Simulation summary

Calculations on the reaction GeH4(g) + Cl* → GeH3* + HCl(g) (exchange with a surface group; the two bonds swap partners) at a surface Si atom on Cl-covered Si(110) (1.25 nm² supercell) with ωB97M-V//r2SCAN+rVV10 with a CCSD(T) cluster correction (remark: not checked against measurements; includes the strain of a crowded layer) yield an adsorption energy before reaction (negative if bound) of -0.19 eV, a reaction energy (from the separated reactants to the separated products) of 0.42 eV and a reaction energy (from the separated reactants to the adsorbed products, before desorption) of 2.77 eV. With rev-vdW-DF2//r2SCAN+rVV10, we obtain for the reaction O-MoOCl3* + NH3 → O-MoOCl2(NH2)* + HCl (co-reactant's ligand exchange; following O-H* + MoOCl4 → O-MoOCl3* + HCl; the grafted Mo is bonded to one O of the surface) on α-cristobalite SiO2(101) with 4.9 single silanols per nm² (1.63 nm² cell) (remark: not checked against measurements) an adsorption energy before reaction (negative if bound) of -1.04 eV, a reaction energy (from the separated reactants to the separated products) of 0.61 eV and a reaction energy (from the separated reactants to the separated products, at the best site found) of 0.24 eV.